the reaction Zn(C2H5)2* → Zn(C2H5)* + C2H5* on Ru(0001) precovered with 3.1 Me-amd per nm², 1.59 nm² cell, Me-amd: N,N'-dimethylacetamidinate
functional: optB88-vdW//rev-vdW-DF2
remark: the same calculation in rev-vdW-DF2 missed its lab check on clean surfaces' barriers; any barrier to entering the layer is left out
energy of the transition state relative to the gas-phase reactant: -0.73 eV

MoOCl₃* → MoOCl₂* + Cl* on Mo(110) precovered with 14.3 Al/nm², supercell area of 1.12 nm²
functional: rev-vdW-DF2
remark: this method missed its lab check on clean surfaces' barriers
energy of the transition state relative to the gas-phase reactant: -3.33 eV
energy of the transition state less that on the clean surface, both relative to the gas: 1.83 eV

reaction Pt(CH3)2(CO)2* → Pt(CH3)2(CO)* + CO* on Si-terminated PtSi(011) (axes b < a < c) precovered with 2.5 H per nm², supercell area of 1.58 nm²
functional: r2SCAN+rVV10//rev-vdW-DF2
remark: the same calculation in rev-vdW-DF2 missed its lab check on clean surfaces' barriers; only an estimate, as no saddle converged
energy of the transition state relative to the gas-phase reactant: -1.33 eV
energy of the transition state less that on the clean surface, both relative to the gas: -0.09 eV

reaction Rh(acac)3* → Rh(acac)2* + acac* on Rh(211) predosed with 5.6 NH per nm², 1.78 nm² cell, acac: acetylacetonate
functional: RPBE//rev-vdW-DF2
remark: any barrier to entering the layer is left out; DFT didn't follow the whole path
energy of the transition state relative to the gas-phase reactant: 2.98 eV